{"formula": "added carbon atom in amorphous W2N", "case": "mean over cells, without zero-point energy", "xc": "RPBE on rescaled r2SCAN geometries", "remark": "not checked against measurements; the glass itself settled at a site, which makes this unsure; a most stable site has a host atom moved to another place, and a lower one may have been missed; a learned potential made the glass", "Es at the most stable site per atom (diamond reference) [eV]": -0.93}